Computed values

With r2SCAN, we obtain for orthorhombic NbMoB [Cmcm] a formation energy from the elements of -0.56 eV/atom.